| Crystal | System | Theory | Bader charge of the reacting W atom at the transition state [e] | Bader charge of the reacting O atom at the transition state [e] | Bader charge of the reacting N atom at the transition state [e] | Bader charge of the reacting H atom at the transition state [e] |
|---|---|---|---|---|---|---|
| tungsten (110) surface with an ordered (2×1) oxygen adlayer in three-fold hollows at half-monolayer coverage | reaction aniline → NHPh* + H* (by N-H scission, with the H going to the surface's O), 1.13 nm² surface unit cell | r2SCAN+rVV10 | 0.38 | -1.20 | -1.26 | 0.60 |